Ca₃CuMgSe₅ (Imm2) / DFT-LDA (remark: doubtful: it includes the strain energy of another functional's geometry) / enthalpy of mixing ΔH_mix from the Immm end members Mg₄CuSe₅ and Ca₄CuSe₅: 27.06 meV/atom